Formula; Space group; Theory; N(E) within ~0.4 eV of EF [states/eV per atom]
YZr2Rh3; P4/mmm; GGA-PBEsol; 0.811